BaBS$_{3}$ in P1, #1 by r2SCAN+rVV10 → V/N 25.1 A^3/atom
WSrF$_{6}$ in R$\bar{3}$, #148 by r2SCAN+U → density of states effective mass for electrons 10 m_e, effective conduction band density of states (300 K) 8e+20 cm⁻³, splitting between the lowest CB and the next like-spin CB 1.95 eV, E$_{CBM}$(opposite spin) − E$_{CBM}$ 1.05 eV, effective mass of holes 17 m_e, valence band DOS mass 12 m_e